Simulation summary

formula & symmetry & theory & remark & highest zone-center phonon frequency [cm-1] \\
\hline
BaPdInZn2 & I4mm & hybrid DFT (HSE06) & without LO-TO splitting & 155 \\